| formula | symmetry | case | functional | result |
|---|---|---|---|---|
| (001)-oriented Au4Ag surface | Immm, orthorhombic | 22.1 Å thick layer | DFT-PBE | surface energy 0.88 J m-2 |
| BST50 | Fm-3m, cubic | - | DFT-PBE | ΔH_f -3.11 eV per atom |
| HfVO4 | Pmn2_1, orthorhombic | Bi dopant on a vanadium site, 1 of 4 replaced | r2SCAN+rVV10 | total magnetic moment per cell 2 μB; highest spin moment of any atom 1.025 μB |
| SrH2 | - | (001) film, about 14 Å thick, with F for the outermost H | PBE+D3(BJ) | theoretical min. direct gap 3.136 eV |